Computed values

According to r²SCAN+U, Mg8Ni15PtO24 (Cmm2) has a ρ of 6.11 g/cm³ and a ΔE vs. competing phases of 67 meV/atom.

At the r²SCAN+U level, Ni(NO3)2 (Pa-3) shows a ρ of 2.98 g/cm³ and a ΔE vs. competing phases of -135 meV/atom.

According to r2SCAN, tetragonal ZrNi2P2 (I4/mmm) has a ρ of 6.97 g/cm³, a ΔE vs. competing phases of 101 meV/atom, a cohesion energy of 5.26 eV per atom and a DOS at the Fermi level of 0.30 per eV per atom.

According to r2SCAN, ScPt5Ge (P4/mmm) has a ρ of 16.09 g/cm³, a ΔE vs. competing phases of -36 meV/atom, a cohesion energy of 6.04 eV per atom and a DOS at the Fermi level of 0.29 per eV per atom.

At the r2SCAN level, β-Si3N4 shows a ρ of 3.20 g/cm³, a ΔE vs. competing phases of -500 meV/atom and a cohesion energy of 6.02 eV per atom. Experiment gives Si3N4 (P63/m) a density of 3.198 g/cm³ (β, powder, X-ray density, X-ray diffraction). Experiment gives Si3N4 (hexagonal) a cohesive energy of 5.93 eV per atom (atomization energy from thermochemical data at 298 K).

According to r²SCAN+rVV10, tetragonal ordered CdTe0.25Se0.25S0.5 (I-42m) has a ρ of 5.33 g/cm³, a ΔE vs. competing phases of 24 meV/atom and a cohesion energy of 2.76 eV per atom.

According to r²SCAN+U, triclinic Ti3O4 (P1) has a ρ of 4.51 g/cm³ and a ΔE vs. competing phases of 49 meV/atom.

According to r²SCAN+rVV10, trigonal SbTe2 (P-3m1) has a ρ of 6.56 g/cm³, a cohesion energy of 2.64 eV per atom and a DOS at the Fermi level of 0.678 per eV per atom.

At the r2SCAN level, celestine (SrSO4) (Pnma) shows a ρ of 3.96 g/cm³, a ΔE vs. competing phases of -324 meV/atom and a cohesion energy of 5.11 eV per atom. As measured, it has a density of 3.97 g/cm³ (celestite, specific gravity).

At the r²SCAN+rVV10 level, TlYZnS3 (Cmcm) shows a ρ of 5.23 g/cm³ and a cohesion energy of 4.37 eV per atom.

According to r²SCAN+rVV10, hexagonal ordered Ge0.5Si0.5 (P-6m2) has a ρ of 3.94 g/cm³, a ΔE vs. competing phases of 27 meV/atom and a cohesion energy of 4.41 eV per atom.

According to r²SCAN+rVV10, monoclinic CaHg3Cd3O6(OH)Cl (Cm) has a ρ of 7.54 g/cm³, a ΔE vs. competing phases of 23 meV/atom and a cohesion energy of 3.25 eV per atom.

According to r2SCAN, tetragonal BaNi5Ga3 (P4/mbm) has a ρ of 7.38 g/cm³, a ΔE vs. competing phases of 48 meV/atom, a cohesion energy of 4.06 eV per atom and a DOS at the Fermi level of 0.60 per eV per atom.

According to r2SCAN, hexagonal Co6NbTe3 (P63/m) has a ρ of 7.92 g/cm³, a ΔE vs. competing phases of 264 meV/atom, a cohesion energy of 4.11 eV per atom and a DOS at the Fermi level of 0.23 per eV per atom.

At the r²SCAN+U level, Co7GeF16 (Pm) shows a ρ of 4.52 g/cm³ and a ΔE vs. competing phases of 50 meV/atom.

According to r2SCAN, Mn3NiSb3 (Pnma) has a ρ of 7.37 g/cm³, a ΔE vs. competing phases of 113 meV/atom, a cohesion energy of 3.32 eV per atom and a DOS at the Fermi level of 0.50 per eV per atom.

At the r2SCAN level, orthorhombic RhPdBi6 (Pmmn) shows a ρ of 10.35 g/cm³, a ΔE vs. competing phases of 21 meV/atom, a cohesion energy of 3.05 eV per atom and a DOS at the Fermi level of 0.38 per eV per atom.

According to r²SCAN+rVV10, trigonal YZr2O5Cl (P-3m1) has a ρ of 5.28 g/cm³, a ΔE vs. competing phases of 51 meV/atom and a cohesion energy of 7.19 eV per atom.

At the r²SCAN+rVV10 level, Cs2MgCd2Te4 (Ibam) shows a ρ of 5.03 g/cm³, a ΔE vs. competing phases of 1 meV/atom and a cohesion energy of 2.77 eV per atom.

At the r2SCAN level, Mn2Co2GeSi (P21/m) shows a ρ of 7.28 g/cm³, a ΔE vs. competing phases of 37 meV/atom, a cohesion energy of 4.42 eV per atom and a DOS at the Fermi level of 0.15 per eV per atom.

At the r2SCAN level, cubic Zn3Ge7P6 (I-43m) shows a ρ of 4.48 g/cm³, a ΔE vs. competing phases of 7 meV/atom and a cohesion energy of 3.45 eV per atom.

According to r2SCAN, orthorhombic Nb6AlPb (Pmma) has a ρ of 8.45 g/cm³, a cohesion energy of 5.61 eV per atom and a DOS at the Fermi level of 1.00 per eV per atom.

According to r2SCAN, tetragonal Pt4Cu3Ga (I4/mmm) has a ρ of 15.78 g/cm³, a ΔE vs. competing phases of 9 meV/atom, a cohesion energy of 5.01 eV per atom and a DOS at the Fermi level of 0.36 per eV per atom.

According to r²SCAN+rVV10, trigonal Ba6P2S3 (P-3m1) has a ρ of 4.31 g/cm³, a ΔE vs. competing phases of 84 meV/atom and a cohesion energy of 4.54 eV per atom.